Calculated properties

Calculations on Zn2CuF5 (Cmcm) with r2SCAN0 yield a magnetic moment per atom of 0.00 μB/atom.

Calculations on ZnLaCsTe3 (Cmcm) with r2SCAN+rVV10 yield a frequency of the lowest-lying optic mode at the zone centre of 22 cm-1, a max. Gamma-point phonon frequency (incl. LO/TO splitting) of 194 cm-1 and a Pekar factor 1/ε∞ − 1/ε_0 of 0.0808.

With r2SCAN, we obtain for a (121) slab of Rh3YSi2 (Imma) a workfunction of 4.35 eV.

With r2SCAN, of the electrons alone, at long wavelengths, we obtain for Li3TbTe3 (R-3) a birefringence Δn of 0.004 and an optical index n of 2.432.

With r2SCAN, we obtain for ordered Hf0.5Ti0.5O2 (P2_12_12) a density ρ of 7.15 g/cm3, an energy relative to the most stable decomposition products of 44 meV/atom and a cohesive energy of 7.25 eV/atom. Experimentally, Hf0.5Ti0.5O2 (Pbcn) has a density of 7.21 g/cm³.

With the bands' velocities (r2SCAN, with PBEsol's spin-orbit correction), we obtain for Sc3IrO (Cmcm) a Drude plasma frequency from r2SCAN, SOC-corrected where applicable of 2.04 eV.

Calculations on MoSc2O6 (P321) (gap: own, wavelength: 589, thickness: 500) with r2SCAN with independent particles and r2SCANh's gap, at 589 nm yield a refractive index at 589 nm (for photon energies below the direct gap) of 2.441 and an optical birefringence at λ = 589 nm (provided ħω is below the direct bandgap) of 0.033.

Calculations on a (112) slab of CoScGe (Pnma) (no spin) with PBEsol yield a workfunction of 4.00 eV.

With r2SCAN, we obtain for a (110) slab of beta-Pd3Mg (Pm-3m) a surface energy γ of 1.57 J/m².

Calculations on a (100) slab of CdAs2 (I4_122) with r2SCAN yield a surface energy γ of 0.54 J/m².

Calculations on Sr4SeS3 (C2/m) with r2SCAN+rVV10 with the gap of HSE06, with independent particles yield a largest principal refractive index in the long-wavelength limit of 2.10 and a Wemple–DiDomenico oscillator energy of 6.9 eV.

With r2SCAN, we obtain for a (201) slab of Zr2Y3N4 (C2/m) a surface energy γ of 1.57 J/m².

With HSE06, we obtain for anti-K2NiF4-type Ca4Sb2O a computed minimum direct band gap of 1.85 eV and a computed band gap with SOC of 1.37 eV.

With r2SCAN, we obtain for cubic perovskite BaNbO3 (Pm-3m) a line resistivity at 8 nm linewidth and 300 K (square cross-section, r2SCAN with any spin-orbit coupling correction) of 20.6 μΩ cm, a Drude relaxation time at 300 K (r2SCAN, with any spin-orbit correction) of 22.6 fs, a r2SCAN Ziman electron-phonon resistivity at 77 K, SOC-corrected where applicable of 0.51 μΩ cm, a Drude plasma frequency from r2SCAN, SOC-corrected where applicable of 4.67 eV, a (1/ρ)(dρ/dT) of the phonon-limited resistivity at 300 K in r2SCAN with any SOC correction of 0.504 % per K and a maximum-to-minimum directional resistivity ratio from r2SCAN with any spin-orbit coupling correction of 1.00.

With r2SCAN+rVV10, we obtain for a (100) slab of ordered Hg0.75Zn0.25S (P-43m) (remark: may be polar) a surface energy γ of 1.56 J/m².

Calculations on SnCdCs2Te4 (I-4) with r2SCAN yield a magnetic moment per atom of 0.00 μB/atom.

With r2SCAN+rVV10, we obtain for ZrPd2 (I4/mmm) a bandwidth of hyperbolic dispersion of 0.00 eV, a C*ab of 5, a color coordinate L* of 69, an a* value of 1, a b* (yellowness/blueness) of -5 and a minimum plasma energy over polarizations of 3.55 eV.

Calculations on hexagonal GaYO3 (P6_3cm) with r2SCAN yield a density ρ of 5.57 g/cm3, an energy relative to the most stable decomposition products of 35 meV/atom and a cohesive energy of 6.06 eV/atom.

With r2SCAN+rVV10, we obtain for MoMg3N4 (Pmn2_1) a volume per atom of 12.7 Å3/atom.

With Boltzmann equation in r2SCAN, we obtain for Mg2ZrO4 (P4122) a wave-like tunneling fraction of the lattice thermal conductivity at 300 K from the Boltzmann transport equation with r2SCAN of 5.27 %, a lattice thermal conductivity anisotropy κ_max/κ_min at 300 K (r2SCAN) of 1.09, a lattice thermal conductivity along the least conductive direction at 300 K (r2SCAN) of 10.52 W/m·K, a mode-averaged phonon linewidth normalized by frequency at 300 K with the r2SCAN meta-GGA of 1.4 % and a direction-averaged lattice contribution to the thermal conductivity at 300 K from Boltzmann transport theory at the r2SCAN level of 10.85 W/m·K.

With r2SCAN, we obtain for the (001) surface of TbFeB (P4/nmm) a workfunction of 3.30 eV.

With an index that was given by hand, we obtain for GaIr2NaAs (P4/nmm) (gap: HSE06) (remark: with an index that was given by hand) a mask-induced best-focus difference between two pitches of 14.1 nm, a film thickness required to reach an optical density of 3 at 193 nm of 72 nm, a contrast for dense lines and spaces on the mask of 99.4 % and a film n at 193 nm of 3.10.

With a learned potential, in random cells that it relaxed and DFT didn't, we obtain for stannite HgCu2SiTe4 (pair: Cu Hg) an E_ord (MLIP energies, cells relaxed with the MLIP and not DFT) of 24 meV/atom.

Calculations on ordered Mg0.2Cd0.8S (I-4) with r2SCAN with independent particles and G0W0's gap, at 589 nm yield an optical birefringence at λ = 589 nm (provided ħω is below the direct bandgap) of 0.001 and a refractive index at 589 nm (for photon energies below the direct gap) of 2.28.

With r2SCAN, we obtain for Ga4LaCa2 (Immm) a volume per atom of 25.4 Å3/atom.

Calculations on Sr4Ta2O9 (P-3c1) with HSE06 yield a volume per atom of 15.3 Å3/atom.

Calculations on WBa3N4 (Pbca) with HSEsol yield a computed minimum direct band gap of 2.87 eV, a density ρ of 6.45 g/cm3 and an energy relative to the most stable decomposition products of -185 meV/atom.

Calculations on In2NiCa (Cmcm) with r2SCAN yield a formation energy from the elements of -0.44 eV/atom.

With r2SCAN+rVV10, we obtain for kesterite-type ZnCu2SiTe4 (remark: without LO-TO splitting) an ω_max(Γ) of 338 cm-1.

Calculations on Ga2ZnO4 spinel with r2SCAN+rVV10 yield a B0 of 202 GPa. Experimentally, it has a bulk modulus of 233 GPa (spinel).

With r2SCAN+U, we obtain for VDy2O5 (P2_1/c) a volume per atom of 13.4 Å3/atom.

Calculations on Ti8O13 (P-1) with HSE06 yield a computed minimum direct band gap of 1.88 eV, a density ρ of 4.30 g/cm3 and an energy relative to the most stable decomposition products of 10 meV/atom.